{"formula": "Mg₄YCu₂", "sg": "#166", "xc": "optB88-vdW", "density of states within about 0.4 eV of the Fermi level [states/eV per atom]": 0.391}
{"formula": "Ir₂CuZn₅", "sg": "#139", "case": "substitutional Cd impurity at the Zn site (next to 2 Cu, 4 Ir and 6 Zn), 1 in 20", "xc": "DFT-r2SCAN", "density of states within about 0.4 eV of the Fermi level [states/eV per atom]": 0.329}
{"formula": "La2Rh4Ge3Si", "sg": "P-4m2", "case": "neutral Ge vacancy (4-fold site), 40-atom cell", "xc": "DFT-HSE06", "density of states within about 0.4 eV of the Fermi level [states/eV per atom]": 0.424}
{"formula": "Au₆Si", "sg": "#123", "case": "neutral N in an interstitial position, 28-atom cell", "xc": "DFT-PBEsol", "density of states within about 0.4 eV of the Fermi level [states/eV per atom]": 0.307}
{"formula": "KLiHgF₆", "sg": "#149", "case": "neutral native K interstitial, 27-atom cell", "xc": "DFT-HSE06", "remark": "doubtful: the average over energy may be far from the value at the Fermi level itself, and can even change the other way", "density of states within about 0.4 eV of the Fermi level [states/eV per atom]": 0.449}
{"formula": "Ba₂Sr₂Ca₃", "sg": "#166", "xc": "DFT-PBEsol", "density of states within about 0.4 eV of the Fermi level [states/eV per atom]": 1.407}
{"formula": "Y₃Au₃Ag₃In₂Ga", "sg": "#44", "xc": "DFT-PBEsol", "density of states within about 0.4 eV of the Fermi level [states/eV per atom]": 0.366, "highest zone-centre vibration of the computed cell [cm⁻¹]": 182.8, "energy of mixing from YAuAgIn and YAuAgGa in the F-43m structure [meV/atom]": 0.299}
{"formula": "InBi", "sg": "#129", "xc": "DFT (LDA)", "density of states within about 0.4 eV of the Fermi level [states/eV per atom]": 0.351}